Calculated properties

With DFT-HSE06, we obtain for Li-site K in LiO (P4₂/mnm) (site fraction 1/16) a substitution energy of 1.95 eV.
With SevenNet-l3i5 (machine-learned potential), we obtain for LiNbRhIn (F-43m) a bulk modulus of 163 GPa.
Calculations on Sr₄AgAu₃Bi₄ (P4̄3m) with SevenNet-l3i5 (machine-learned potential) yield a volume of 31.0 Å³/atom.
Calculations on Ba-site Ti in Ba₂LaRuO₆ (R3̄) (site fraction 1/8) with DFT-r2SCAN (remark: not the ground state) yield a mean distance from the doped site to its 9 nearest neighbours of 2.476 Å and a change in volume per atom of -2.376 %.
Calculations on UCu₂P₂ (P3̄m1) with DFT-HSE06 (remark: doubtful: it includes the strain energy of another functional's geometry) yield a formation energy of -0.82 eV/atom.
With DFT-r2SCAN, we obtain for the (10-10) surface of Ti2CSb (P63/mmc) (13.9 Å film) a density of states within about 0.2 eV of the Fermi level of 0.763 states/eV per atom.
With DFT (LDA), we obtain for a sheet of W2STe3 (Pm) (2 layers) a density of states within about 0.2 eV of the Fermi level of 0.210 states/eV per atom.
Calculations on LiAgHgSnS₃Te (P1) with DFT-HSE06 (remark: doubtful) yield a hole mass (harmonic mean over directions) of 0.794 m_e.
Calculations on a 2D sheet of UO₂F₂ (R3̄m) (4-layer slab) with LDA+SOC yield a calculated band gap of 1.79 eV.
Calculations on TiCuNi₄ (R3m) with DFT-PBEsol yield a bulk modulus of 205 GPa.
Calculations on Si-site Fe in chalcopyrite MgSiAs₂ (I4̄2d) (site fraction 1/8) with DFT-PBEsol (remark: doubtful: the cell isn't fully relaxed) yield a substitution energy of 1.93 eV.
With DFT-PBEsol, we obtain for InGa3Al2N6 (Pmm2) a shear modulus (Hill average) of 97.20 GPa, a Young's modulus (Hill average) of 247.3 GPa, a Poisson's ratio (Hill average) of 0.272 and a Vickers hardness (empirical estimate) of 14.68 GPa.
With mBEEF, we obtain for ordered Mg₀.₅Hg₀.₅S (Pmn2₁) a calculated band gap of 1.49 eV.
Calculations on O-site Cl (next to 2 Ge and 1 Ti) in TiGeO₄ (Pmc2₁) (site fraction 1/16) with DFT (LDA) (remark: doubtful: it includes the strain energy of another functional's geometry) yield a substitution energy of 3.59 eV.
With HISS, we obtain for Ta₂SnO₆(010) surface (C2/m) (film 5.8 angstroms in thickness) a calculated smallest direct gap of 4.397 eV.
With DFT-PBEsol, we obtain for Y₂HfGa₂ (P4/mbm) a formation energy of -0.49 eV/atom.
With BLYP+D3, we obtain for Rb2GeCl4Br2 (I4/mmm) a calculated widest gap near the Fermi level of 2.708 eV and a calculated gap between filled and empty levels of 1.287 eV.
Calculations on Hf₂TiSiC₄(112̄0) surface (P3m1) (film 6.8 angstroms in thickness) with optB88-vdW yield an electron affinity of 2.78 eV.
Calculations on a neutral Cr vacancy defect (site 2 of 2) in MgFeCr₄O₈ (Imm2) (28-atom supercell) with DFT-HSE06 yield a density of states within about 0.4 eV of the Fermi level of 0.030 states/eV per atom, a spin polarisation near the Fermi level of 91.48 %, a net spin moment of the cell of 12 μB and a largest spin moment on one atom of 3.972 μB.
With DFT-PBEsol, we obtain for Y-site Zr (14-fold site) in Y₆PtIn₂ (P6̄2m) (site fraction 1/18) a substitution energy of 0.31 eV.
With DFT-PBEsol, we obtain for La₂NiSn₄(110) surface (Amm2) (film 8.0 angstroms in thickness) a surface energy of 1.08 J/m2.
With r²SCAN+D3(BJ), we obtain for Ba₂LaRhO₆ (Fm3̄m) (remark: doubtful: it includes the strain energy of another functional's geometry) a formation energy of -2.51 eV/atom.
Calculations on Rb₂NaAs(101̄0) surface (P6₃/mmc) (film 9.3 angstroms in thickness) with HSEsol (remark: doubtful: it includes the strain energy of another functional's geometry) yield a surface energy of 0.37 J/m2.
Calculations on Pd-site Cd (5-fold site) in Ba₂PtPd₃Ga₄ (C222) (site fraction 1/9) with DFT-r2SCAN (remark: doubtful: it includes the strain energy of another functional's geometry) yield a substitution energy of 0.92 eV.
Calculations on a neutral C interstitial in Ta4Nb4CN3 (P3m1) (48-atom cell) with DFT-HSE06 yield a density of states within about 0.4 eV of the Fermi level of 0.354 states/eV per atom.
With r²SCAN+D4, we obtain for BaAl₂S₄ (I422) a calculated band gap of 4.22 eV. Measurements on BaAl2S4 (cubic, Pa-3) find a band gap of 4.1 eV.
Calculations on Tl2PdHgCl6 (C2/m) with DFT-r2SCAN yield a formation energy of -0.92 eV/atom.
Calculations on a neutral Hf vacancy defect (site 5 of 5) in ordered Hf₃In₀.₇₅Ga₀.₂₅ (P4/mmm) (32-atom supercell) with DFT-PBEsol yield a density of states within about 0.4 eV of the Fermi level of 0.851 states/eV per atom.
Calculations on Sc₃Zr₃MnSb₂ (P6̄2m) with r²SCAN+rVV10 (remark: doubtful: it includes the strain energy of another functional's geometry) yield a formation energy of -0.60 eV/atom.
Calculations on S-site P (site 1 of 2) in a sheet of Mo₂S₂SeTe (site fraction 1/12) with DFT-HSE06 (remark: doubtful: the k-mesh, or the interpolation on it, may be too coarse) yield a work function of 5.22 eV.
Calculations on a 2D sheet of Hf₂ZrS₄Se₂ (C2) (2-layer slab) with DFT-r2SCAN yield an ionization potential of 6.38 eV.
Calculations on a neutral O interstitial defect in Ti₃PtSe₆ (R3̄) (vs. pure elements, 30 atoms/cell) with DFT-PBEsol yield a formation energy of -1.11 eV.